Simulation summary

When wurtzite-kesterite ZnCu2SiS4 (-1.2% biaxial strain in the (100) plane) is calculated with SevenNet-l3i5 (machine-learned potential), the strain energy is 1.875 meV/atom and the average in-plane stress (tensile positive) is -1.371 GPa.

When ε-Bi2O3 (+3% biaxial strain in the (100) plane) is calculated with DFT (r2SCAN), the strain energy is 8.597 meV/atom and the average in-plane stress (tensile positive) is 2.400 GPa.

We ran MACE-MPA-0 (machine-learned potential) on NiAs-type SnIr (+1% biaxial strain in the (11-20) plane) and found that its strain energy is 2.517 meV/atom and its average in-plane stress (tensile positive) is 1.985 GPa.

When VScO4 (No. 13) (-1.6% uniaxial strain along [010]) is calculated with DFT-PBEsol, the strain energy is 1.084 meV/atom and the uniaxial tensile stress (negative in compression) is -2.197 GPa.

We ran DFT (r2SCAN) on ordered Hf0.5Zr0.5O2 (No. 119) (-1.5% biaxial strain in the (001) plane) and found that its strain energy is 5.899 meV/atom and its average in-plane stress (tensile positive) is -4.327 GPa.

When CdCa4SrSe6 (No. 12) (-1.2% biaxial strain in the (010) plane) is calculated with DFT (r2SCAN), the strain energy is 2.513 meV/atom and the average in-plane stress (tensile positive) is -1.289 GPa.

We ran PBEsol+D3 on GaB2N2P (No. 119) (+2.4% biaxial strain in the (001) plane, other dimensions held) and found that its strain energy is 15.42 meV/atom and its average in-plane stress (tensile positive) is 10.84 GPa.

When zinc-blende Si0.5Ge0.5 (+1% uniaxial strain along [110], other dimensions held) is calculated with GFN1-xTB (tight binding), the strain energy is 0.914 meV/atom and the uniaxial tensile stress (negative in compression) is 1.298 GPa.

When AlSiP (No. 156) (-3% uniaxial strain along [0001]) is calculated with DFT (r2SCAN), the strain energy is 10.25 meV/atom and the uniaxial tensile stress (negative in compression) is -5.303 GPa.

When AlGa2In2As5 (No. 119) (-1.6% biaxial strain in the (001) plane) is calculated with DFT (r2SCAN), the strain energy is 4.216 meV/atom and the average in-plane stress (tensile positive) is -1.726 GPa.

We ran r²SCAN-L on orthorhombic Bi2SiO5 (No. 36) (+3.6% shear strain between [001] and [010]) and found that its strain energy is 2.827 meV/atom and its shear stress component is 1.805 GPa.

When Zn2SrF6 (No. 162) (-1% uniaxial strain along [1-100]) is calculated with PET-MAD-S 1.6 (machine-learned potential), the strain energy is 0.270 meV/atom and the uniaxial tensile stress (negative in compression) is -0.606 GPa.

When Mo6B3C (No. 38) (-1.5% biaxial strain in the (001) plane) is calculated with SevenNet-0 (machine-learned potential), the strain energy is 6.134 meV/atom and the average in-plane stress (tensile positive) is -5.854 GPa.

We ran DFT (LDA) on Janus SnSSe (No. 156) (+2% uniaxial strain along [11-20]) and found that its strain energy is 2.725 meV/atom and its uniaxial tensile stress (negative in compression) is 1.924 GPa.

We ran PET-MAD-S 1.6 (machine-learned potential) on tetragonal BaO2 (I4/mmm) (-3% uniaxial strain along [100], other dimensions held) and found that its strain energy is 6.765 meV/atom and its uniaxial tensile stress (negative in compression) is -4.481 GPa.

When wurtzite ZnS (-1% biaxial strain in the (10-10) plane) is calculated with DFT (r2SCAN), the strain energy is 1.839 meV/atom and the average in-plane stress (tensile positive) is -1.440 GPa.